r2SCAN+SOC predicts that holes in SrCuTeF (P4/nmm) has a maximum power factor per unit relaxation time (PF/τ) for Seebeck magnitudes ≥ 100 μV/K at 300 K of 5.6 ×10¹⁰ W/(m K² s) and a maximum power factor per unit relaxation time (PF/τ) for Seebeck magnitudes ≥ 100 μV/K at 600 K of 19 ×10¹⁰ W/(m K² s).
r2SCAN+SOC gives n-type carriers in trigonal La3Ga5ZrO14 (lanthanum gallium zirconium oxide) (P321) a peak thermoelectric power factor per relaxation time at 300 K of 2.8 ×10¹⁰ W/(m K² s), a peak thermoelectric power factor per relaxation time at 600 K of 7.5 ×10¹⁰ W/(m K² s) and a peak thermoelectric power factor per relaxation time at 900 K of 12 ×10¹⁰ W/(m K² s).